Formula  Space group  Case  Method  Remark  (+3/+1) transition level above the bulk valence band maximum for the defect at the dislocation core [eV]  (+1/0) transition level above the bulk valence band maximum for the defect at the dislocation core [eV]  Fermi level above the bulk VBM at which the defect in the bulk changes between charge states +3 and +2 [eV]  Fermi level above the bulk VBM at which the defect in the bulk changes between charge states +2 and +1 [eV]
carborundum  #216  F on C's site at the Si core of the Lomer edge dislocation, Burgers vector 1/2⟨110⟩, line along ⟨110⟩, glide plane (001), core structure: 5/7 ring, one defect per 12.3 Å of line  DFT-r2SCAN  not checked against measurements; an electronic state is unsure; the crystal between the cell's cores is strongly sheared  0.48  1.37  0.66  0.87